First-principles data

reaction Mo(N(CH3)2)* + O* → Mo(CH3NCH2)* + OH* on Mo(110) by optB88-vdW//rev-vdW-DF2 (remark: this method puts whole depositions too far uphill) => reaction energy at infinite separation of the adsorbed species 0.48 eV
H transfer from adsorbed SiH3F to the Si/Ti-terminated C54-TiSi2(131) surface (unit cell with a < b < c) to give SiH2F* and H* by rev-vdW-DF2 (remark: not checked against measurements) => reaction energy at infinite separation of the adsorbed species -0.52 eV
the reaction SiH3Cl* → SiH2Cl* + H* on Si-terminated NbSi2(10-12) by RPBE//rev-vdW-DF2 (remark: not checked against measurements) => reaction energy at infinite separation of the adsorbed species -0.44 eV
pristine RuO2(110), reaction H2 → H* + H*, surface cell area 1.18 nm² by RPBE//r2SCAN+rVV10 (remark: not checked against measurements; its electronic state is in doubt; r2SCAN+rVV10's magnetism here may be an artefact) => ΔE_rxn (separated reactants → adsorbed products) -0.66 eV
C2H2(ads) → CHC(ads) + H(ads) on Si-terminated tetragonal WSi2(112) by optB88-vdW//rev-vdW-DF2 (remark: not checked against measurements) => reaction energy at infinite separation of the adsorbed species -0.41 eV
otherwise H-covered Si(110), reaction GeH3* → GeH* + H2(g) (elimination from an adsorbed fragment; the group's H leaves with one of its own H atoms) at two bonded surface atoms (Si-GeH3 and Si-H), 1.25 nm² cell by ωB97M-V//r2SCAN+rVV10 (remark: not checked against measurements; the surface rearranged as it relaxed) => reaction energy ΔEr to the isolated products 1.50 eV, ΔE_rxn (adsorbed products, before desorption) 1.36 eV, desorption energy of the volatile product 0.15 eV
the reaction HCHO* → CH2* + O* on Si-terminated IrSi(011) (axes b < a < c) by optB88-vdW//rev-vdW-DF2 (remark: not checked against measurements) => reaction energy at infinite separation of the adsorbed species 0.41 eV
elementary step CH3N(CH)NH2* + * → CH3NCH* + NH2* on Co(0001) by rev-vdW-DF2 (remark: not checked against measurements) => reaction energy at infinite separation of the adsorbed species -1.55 eV
splitting of surface-bound SiHCl3 into adsorbed SiCl3 and one hydrogen adatom on the silicon-terminated (112) face of tetragonal MoSi2 precovered with 12.1 oxygen atoms per square nanometer, supercell area of 1.24 nm² by rev-vdW-DF2 (remark: not checked against measurements; the surface itself rearranges; the layer rearranges into a lower form than its reference; the layer has a lower arrangement that the search missed; may include a further rebuilding of the surface) => reaction energy at infinite separation of the adsorbed species -0.36 eV
OH-terminated amorphous Al2O3 (7.2 OH nm⁻²), reaction O-[C3H9Si]* + GaMe3 → O-GaMe2* + [C3H9Si]Me (GaMe3 = trimethylgallium) at a full inhibitor layer of (dimethylamino)trimethylsilane (bound by SiMe3(NMe2) + H* → SiC3H9* + C2H7N; 2.7 per nm²), less one molecule per cell,, surface cell area 1.11 nm² by optB88-vdW//r2SCAN+rVV10 (remark: not checked against measurements; one patch of a glass that a learned potential made; the slab has a lower form) => ΔE_rxn (separated reactants → adsorbed products) -0.14 eV, energy of the separated products relative to the separated reactants 0.55 eV
bond cleavage in CH3C(CH3)N* yielding CH3C(CH2)N* + H* on ε-TaN(10-11) terminated by N atoms by rev-vdW-DF2 (remark: not checked against measurements) => reaction energy at infinite separation of the adsorbed species -1.12 eV
Mo(NH3)F4* → Mo(NH3)F3* + F* on the Mo/N-terminated β-Mo2N(001) surface by r2SCAN+rVV10//rev-vdW-DF2 (remark: this method puts whole depositions too far uphill; may include the slab's own magnetism) => reaction energy at infinite separation of the adsorbed species 0.60 eV
the reaction Pt(MeCp)* → Pt* + (MeCp)* on Pt(111) by optB88-vdW//rev-vdW-DF2 (remark: this method puts whole depositions too far uphill) => reaction energy at infinite separation of the adsorbed species 0.26 eV
the reaction CH2CHCHCH2O* → CH2CHCHCHO* + H* on Ir(211) by rev-vdW-DF2 (remark: not checked against measurements) => reaction energy at infinite separation of the adsorbed species -0.67 eV
the reaction CoCp2* → Co(cyclo[CCHCHCHCH])(Cp)* + H* on Al/Co-terminated CoAl(110) by optB88-vdW//rev-vdW-DF2 (remark: this method puts whole depositions too far uphill; the program warned about an electronic state) => reaction energy at infinite separation of the adsorbed species -1.78 eV
decomposition of adsorbed CCHCHCC to adsorbed CCHCHC and adsorbed atomic carbon on the Ru(10-11) surface by RPBE//rev-vdW-DF2 (remark: not checked against measurements) => reaction energy at infinite separation of the adsorbed species -0.91 eV